First-principles data

In the lab, unstrained SnS2 (P-3m1) shows a refractive index of 2.85 (in the basal plane). According to DD-r2SCANH, 4H-SnS2 (uniaxial [11-20] strain of +2%, laterally clamped) has a threshold energy for strong absorption (10 per micrometer) of 3.434 eV, an optical reflectivity at a wavelength of 589 nm of 20.82 %, a refractive index n (λ = 589 nm) of 2.678, a k (589 nm) of 0.000, a refractive index n (λ = 193 nm) of 3.251 and a k (193 nm) of 1.639.

According to r2SCAN meta-GGA, AuTlI4 in C2/m, monoclinic has a threshold energy for strong absorption (10 per micrometer) of 1.300 eV, an optical reflectivity at a wavelength of 589 nm of 20.84 %, a refractive index n (λ = 589 nm) of 1.942, a k (589 nm) of 1.075, a refractive index n (λ = 193 nm) of 1.601 and a k (193 nm) of 1.470.